Crystal, Symmetry, Functional, Result
C5H7Cl3N2O, P21/c, r2SCAN+rVV10, H–Cl nearest-neighbor distance 2.12 angstrom
IrRuZrY, F4̄3m, r²SCAN, Y–Ru nearest-neighbor distance 2.89 angstrom; Zr–Ir nearest-neighbor distance 2.89 angstrom; Zr–Ru nearest-neighbor distance 2.89 angstrom
Al₃Cr₄V₂C₃, C2/c, r²SCAN, Cr–C nearest-neighbor distance 1.97 angstrom; V–C nearest-neighbor distance 1.99 angstrom; Cr–Al nearest-neighbor distance 2.68 angstrom
In₂TiHf, P4/mmm, r²SCAN, Hf–Ti nearest-neighbor distance 3.05 angstrom; shortest In–In bond length 3.05 angstrom
Y2VRu3, Cmmm, r²SCAN, V–Ru nearest-neighbor distance 2.52 angstrom; Y–Ru nearest-neighbor distance 2.74 angstrom
InAuSc₂, P4/mmm, r²SCAN, Sc–Au nearest-neighbor distance 2.92 angstrom; Sc–In nearest-neighbor distance 3.10 angstrom
Al₂₄MnCr, C2/m, r²SCAN, Cr–Al nearest-neighbor distance 2.65 angstrom; Mn–Al nearest-neighbor distance 2.66 angstrom
FrYbI3, Cmcm, r2SCAN+rVV10, Yb–I nearest-neighbor distance 3.11 angstrom; Fr–I nearest-neighbor distance 3.92 angstrom
Sn₃AuY₃, C2/m, r²SCAN, Au–Sn nearest-neighbor distance 2.74 angstrom; shortest Sn–Sn bond length 2.99 angstrom; Y–Sn nearest-neighbor distance 3.07 angstrom
MgV4O10, Pm, r2SCAN+U, V–O nearest-neighbor distance 1.63 angstrom; Mg–O nearest-neighbor distance 2.04 angstrom
C₁₂H₁₆Cl₂N₂Si, P1̄, r2SCAN+rVV10, H–C nearest-neighbor distance 1.08 angstrom; N–C nearest-neighbor distance 1.34 angstrom; shortest C–C bond length 1.38 angstrom; H–Si nearest-neighbor distance 1.48 angstrom; Si–Cl nearest-neighbor distance 2.30 angstrom
RbRhS₂O₈, C2/m, r²SCAN, S–O nearest-neighbor distance 1.45 angstrom; Rh–O nearest-neighbor distance 2.02 angstrom; Rb–O nearest-neighbor distance 2.96 angstrom
Cr4Ni5Rh4, I4/m, r²SCAN, shortest Ni–Ni bond length 2.48 angstrom; Cr–Rh nearest-neighbor distance 2.52 angstrom
Au₂ZnF₈, P4/mcc, r²SCAN, Au–F nearest-neighbor distance 1.94 angstrom; Zn–F nearest-neighbor distance 2.16 angstrom
FeFrSe₂, C2/c, r2SCAN+rVV10, Fe–Se nearest-neighbor distance 2.36 angstrom; Fr–Se nearest-neighbor distance 3.71 angstrom
Sn₂BaCl₆, C2/m, r2SCAN+rVV10, Sn–Cl nearest-neighbor distance 2.53 angstrom; Ba–Cl nearest-neighbor distance 3.15 angstrom
Fe₃VTi₂, P4/mmm, r²SCAN, V–Fe nearest-neighbor distance 2.54 angstrom; Ti–Fe nearest-neighbor distance 2.58 angstrom
C₅H₆F₆O₂, P1, r2SCAN+rVV10, H–O nearest-neighbor distance 0.98 angstrom; C–H nearest-neighbor distance 1.09 angstrom; C–F nearest-neighbor distance 1.35 angstrom
C₆H₆BrClKNO₃S, P2₁/c, r2SCAN+rVV10, O–H nearest-neighbor distance 0.98 angstrom; C–H nearest-neighbor distance 1.08 angstrom; shortest C–C bond length 1.39 angstrom; O–S nearest-neighbor distance 1.46 angstrom; N–S nearest-neighbor distance 1.59 angstrom; C–Cl nearest-neighbor distance 1.74 angstrom
Bi₂CrZr₃Hf₃, P6̄2m, r²SCAN, Hf–Cr nearest-neighbor distance 2.65 angstrom; Hf–Bi nearest-neighbor distance 3.05 angstrom; Zr–Cr nearest-neighbor distance 3.06 angstrom
CrNp8S17, C2/m, r²SCAN, Cr–S nearest-neighbor distance 2.34 angstrom; Np–S nearest-neighbor distance 2.72 angstrom
MoNi2Rh, I-4m2, r²SCAN, Mo–Ni nearest-neighbor distance 2.58 angstrom; Ni–Rh nearest-neighbor distance 2.58 angstrom
Ba₄NS, C2/m, r2SCAN+rVV10, Ba–N nearest-neighbor distance 2.74 angstrom; Ba–S nearest-neighbor distance 3.08 angstrom
ZnTiZr₂C, P4/mmm, r²SCAN, Ti–C nearest-neighbor distance 2.09 angstrom; Zr–C nearest-neighbor distance 2.26 angstrom; Zr–Zn nearest-neighbor distance 3.07 angstrom
Y2NiAg3, Pmm2, r²SCAN, Ni–Ag nearest-neighbor distance 2.57 angstrom; shortest Ag–Ag bond length 2.69 angstrom; Y–Ni nearest-neighbor distance 2.89 angstrom; Y–Ag nearest-neighbor distance 2.97 angstrom
Fe₂Rb₇O₈, P2₁/c, r2SCAN+U, Fe–O nearest-neighbor distance 1.72 angstrom; Rb–O nearest-neighbor distance 2.68 angstrom
Zn₃CuCa, Cmcm, r²SCAN, Cu–Zn nearest-neighbor distance 2.42 angstrom; Ca–Cu nearest-neighbor distance 3.13 angstrom
In₁₁Sr₂₈, Imm2, r²SCAN, Sr–In nearest-neighbor distance 3.34 angstrom
CsLiPbS2, C2/m, r2SCAN+rVV10, Li–S nearest-neighbor distance 2.45 angstrom; Pb–S nearest-neighbor distance 2.61 angstrom; Cs–S nearest-neighbor distance 3.46 angstrom
Cu3InO6, Cmmm, r²SCAN, Cu–O nearest-neighbor distance 1.81 angstrom; In–O nearest-neighbor distance 2.15 angstrom
RhRuSrSi₂, I4̄m2, r²SCAN, Rh–Si nearest-neighbor distance 2.37 angstrom; Ru–Si nearest-neighbor distance 2.37 angstrom; Sr–Si nearest-neighbor distance 3.30 angstrom
Co₂Y₃Si₄, C2/m, r²SCAN, Co–Si nearest-neighbor distance 2.26 angstrom; Y–Co nearest-neighbor distance 2.90 angstrom; Y–Si nearest-neighbor distance 2.91 angstrom